According to detailed balance with unit sticking on rev-vdW-DF2, W(CH3)6/W(110) (remark: this method missed its lab check on binding energies) has a base-10 logarithm of the desorption rate constant in s⁻¹ at 200 °C of 7.5, a base-10 logarithm of the desorption rate constant in s⁻¹ at 300 °C of 9.0 and a base-10 logarithm of the desorption rate constant in s⁻¹ at 400 °C of 10.0.

According to detailed balance with unit sticking on rev-vdW-DF2, HCOOH/Mo(111) (remark: this method missed its lab check on binding energies) has a base-10 logarithm of the desorption rate constant in s⁻¹ at 200 °C of -1.0, a base-10 logarithm of the desorption rate constant in s⁻¹ at 300 °C of 2.1 and a base-10 logarithm of the desorption rate constant in s⁻¹ at 400 °C of 4.3.

At the detailed balance with unit sticking on r2SCAN+rVV10//rev-vdW-DF2 level, AlCpCl2 adsorbed on Al/Ir-terminated IrAl(110) (remark: the same calculation in rev-vdW-DF2 missed its lab check on binding energies) shows a base-10 logarithm of the desorption rate constant in s⁻¹ at 200 °C of -18.1, a base-10 logarithm of the desorption rate constant in s⁻¹ at 300 °C of -11.6 and a base-10 logarithm of the desorption rate constant in s⁻¹ at 400 °C of -7.0.

At the detailed balance with unit sticking on rev-vdW-DF2 level, CH2C(OH)CHCO/Pt(111) (remark: this method missed its lab check on binding energies) shows a base-10 logarithm of the desorption rate constant in s⁻¹ at 200 °C of -11.0, a base-10 logarithm of the desorption rate constant in s⁻¹ at 300 °C of -5.7 and a base-10 logarithm of the desorption rate constant in s⁻¹ at 400 °C of -2.0.